{"compound": "ZrNbSe2Te2", "space_group": "P2/m", "system": "Sb_Te center, 1 in 8", "method": "HSE06+D3(BJ)", "remark": "doubtful: the cells may differ in a second way, such as a distortion that only some of them made, so their differences needn't come from the stated change", "density of states within about 0.4 eV of the Fermi level [states/eV per atom]": 0.349}
{"compound": "palladium telluride (Pd2Te3)", "space_group": "R-3m", "system": "neutral V_Te center (6-fold site), 35-atom cell", "method": "DFT-HSE06", "density of states within about 0.4 eV of the Fermi level [states/eV per atom]": 0.468}
{"compound": "titanium niobium nitride (Ti5Nb3N8)", "space_group": "P-1", "system": "Mo_Nb center (site 1 of 2), 1 in 6", "method": "DFT-HSE06", "density of states within about 0.4 eV of the Fermi level [states/eV per atom]": 0.300}
{"compound": "Ta2V3Ni intermetallic", "space_group": "R-3m", "system": "neutral v_Ta center, 24-atom cell", "method": "DFT-HSE06", "density of states within about 0.4 eV of the Fermi level [states/eV per atom]": 0.755}
{"compound": "TiMo2SiC4", "space_group": "P3m1", "system": "neutral O_i center, 32-atom cell", "method": "DFT-r2SCAN", "density of states within about 0.4 eV of the Fermi level [states/eV per atom]": 0.262}
{"compound": "platinum aluminum silicide (Pt8Al2Si)", "space_group": "P-1", "method": "DFT-HSE06", "density of states within about 0.4 eV of the Fermi level [states/eV per atom]": 0.319}
{"compound": "In5AlAs2Sb4", "space_group": "Pmm2", "method": "DFT-r2SCAN", "density of states within about 0.4 eV of the Fermi level [states/eV per atom]": 0.400}
{"compound": "Fe", "space_group": "Fm-3m", "method": "DFT-PBEsol", "remark": "doubtful", "density of states within about 0.4 eV of the Fermi level [states/eV per atom]": 1.623}